{"formula": "lanthanum indium antimonide (LaInSb2)", "sg": "Cmcm, #63", "xc": "DFT (r2SCAN)", "energy of the cheapest swap of two unlike atoms [eV]": 1.55}